With HSE06 on r²SCAN geometries, we obtain for heavily calcium-doped GaN (P63mc, 6.25% of the gallium replaced, 2.7×10²¹ dopant atoms/cm³) (periodic array of neutral dopants, at the undoped r2SCAN lattice, no spin-orbit coupling) (remark: not checked against measurements) a net magnetisation per impurity atom of 1 Bohr magnetons, a Ca magnetic moment of 0.06 Bohr magnetons and a magnetic moment on the ligands of Ca of 0.72 Bohr magnetons.
With LAK on r²SCAN geometries, we obtain for AlSb (F-43m) with Si replacing 3.12% of the Al atoms (5.4×10²⁰ cm⁻³) (periodic array of neutral dopants, at the undoped r2SCAN+rVV10 lattice, no spin-orbit coupling) (remark: not checked against measurements; its carriers are neither clearly free nor bound) a net magnetisation per impurity atom of 0.38 Bohr magnetons, a Si magnetic moment of 0.05 Bohr magnetons and a magnetic moment on the ligands of Si of 0.10 Bohr magnetons.
Calculations on W-doped MgZnO₂ (Pmc2₁), 6.25% W_Mg, 1.3×10²¹ cm⁻³ (ordered alloy, periodic array of neutral dopants, at the undoped r2SCAN lattice, site symmetry m, no spin-orbit coupling) with HSE06 on r²SCAN geometries (remark: not checked against measurements; another form is close in energy, and other methods may prefer it) yield a net magnetisation per impurity atom of 2 Bohr magnetons, a W magnetic moment of 1.52 Bohr magnetons and a magnetic moment on the ligands of W of 0.19 Bohr magnetons.
Calculations on 2H-MoTe₂ (P63/mmc) with a substitutional F_Te density of 2.6×10²⁰ cm⁻³ (1% of the Te sublattice) (bulk layered crystal, periodic array of neutral dopants, at the undoped r2SCAN+rVV10 lattice, site symmetry m, no spin-orbit coupling) with r²SCAN on r²SCAN+rVV10 geometries (remark: not checked against measurements; another form is close in energy, and other methods may prefer it) yield a net magnetisation per impurity atom of 1 Bohr magnetons, a F magnetic moment of 0.03 Bohr magnetons and a magnetic moment on the ligands of F of 1.01 Bohr magnetons.
Calculations on F-43m InP with [Pb_In] = 1.2×10²¹ cm⁻³ (6.25% of In sites) (periodic array of neutral dopants, at the undoped r2SCAN+rVV10 lattice, no spin-orbit coupling) with r²SCAN (remark: not checked against measurements; its carriers are neither clearly free nor bound) yield a net magnetisation per impurity atom of 0.88 Bohr magnetons, a Pb magnetic moment of 0.13 Bohr magnetons and a magnetic moment on the ligands of Pb of 0.38 Bohr magnetons.